Calculated properties

HfNb2Si2C5 (P3m1) / r2SCAN / DOS near E_F (about ±0.2 eV) 0.331 states/eV per atom
NbNiPt₂ (C2/m, monoclinic) / LDA / DOS near E_F (about ±0.4 eV) 1.174 states/eV per atom / max. atomic spin moment m_s 0.000 μB